First-principles data

Zr(NMe2)4 adsorbed on hydroxylated α-Al2O3(0001), with 15.3 bridging OH per nm², undissociated, 0.73 molecules/nm² / r2SCAN+rVV10 / shortest bond from adsorbate Zr to surface O 2.49 Å / shortest hydrogen bond (O-H···N, from the surface's H to the acceptor) 1.76 Å / largest change in Zr-N bond length on adsorption 0.068 Å / largest change in C-N bond length on adsorption 0.013 Å
Zr(NMe2)4 adsorbed on hydroxylated hexagonal La2O3(0001), with 10.0 OH per nm², undissociated, 0.83 molecules/nm² / r2SCAN+rVV10 (remark: one of several forms of this termination; the surface is metastable, as it has a lower form) / shortest bond from adsorbate Zr to surface O 2.21 Å / shortest hydrogen bond (O-H···N, from the surface's H to the acceptor) 1.80 Å / largest change in Zr-N bond length on adsorption 0.218 Å / largest change in C-N bond length on adsorption -0.016 Å / largest change in C-H bond length on adsorption 0.013 Å
ZrCl4 adsorbed on hydroxylated wurtzite ZnO(10-10), with 3.0 terminal OH, 3.0 bridging OH and 3.0 H2O per nm², coverage 0.75 per nm², intact / r2SCAN+rVV10 (remark: a bond of the surface opens) / shortest bond from adsorbate Zr to surface O 2.21 Å / shortest hydrogen bond (O-H···Cl, from the surface's H to the acceptor) 2.56 Å / largest change in Zr-Cl bond length on adsorption 0.191 Å
Zr(NEtMe)4 adsorbed on bare anatase TiO2(101), undissociated, 0.52 molecules/nm² / r2SCAN+rVV10 (remark: partly dissociated, with a bond stretched by over 18%) / shortest bond from adsorbate Zr to surface O 2.08 Å / shortest bond from adsorbate N to surface Ti 2.10 Å / largest change in Zr-N bond length on adsorption 0.438 Å / largest change in C-N bond length on adsorption 0.051 Å / largest change in C-H bond length on adsorption -0.018 Å